| Compound | Case | Functional | Remark | Reaction threshold energy from thermochemistry at 0 K [eV] |
|---|---|---|---|---|
| electron-induced heterolytic cleavage of an isolated HOCH2CH2OH molecule into CH2OH⁺ and CH2OH⁻ ions | parent molecule: ethylene glycol | r2SCAN-D4//ωB97X-D3(BJ) | not checked against measurements | 11.40 |